Computed values

At the RPBE ΔSCF on r2SCAN+rVV10 geometries level, an O atom (in C4CoO4; bonded to C; O-C 1.14 Å; one of 2 alike) of reacted Co2(CO)8 (split into 2 × C4CoO4 (on Cu)) on clean Cu(111) surface (surface coverage 1.14 nm⁻²) (remark: its lab check passed, but had no case like this; other products may be lower; a charge-transfer final state, so the main line may lie higher) shows an O 1s binding energy (referenced to the Fermi level, calibrated to one measured line) of 533.10 eV.
According to r2SCAN ΔSCF on r2SCAN+rVV10 geometries, a surface O atom (bonded to H and Ge, and to In of the adsorbate; 0.3 Å above the adsorbate-free surface's top heavy atom) beside reacted InMe3 (split into C2H6In (on O) and CH3 (on Ge)) on Ge(100)-2×1 surface saturated with H–Ge–Ge–OH dimers, all oriented the same way within a row (surface coverage 0.78 nm⁻²) (remark: its lab check passed, but had no case like this; other products may be lower) has an O 1s binding energy (referenced to the vacuum level of the adsorbate-free surface, calibrated to one measured line) of 536.81 eV.